Simulation summary

Calculations on a free-standing (001) film of 6 cation layers cut from monoclinic (P21/c) Hf0.5Zr0.5O2 (Hf and Zr in alternate planes, 2×1 cell, bare, doped with 2 Gd for Hf and 1 O vacancy per 53 Å² cell, dopants in the second cation layer at the face with the lower vacuum level before doping) with PBEsol on r²SCAN+rVV10 geometries (remark: the same calculation in r2SCAN+rVV10 missed its lab check; includes a lasting rearrangement of the host) yield a segregation energy from the film's middle (negative if favorable) of 0.012 eV per Gd.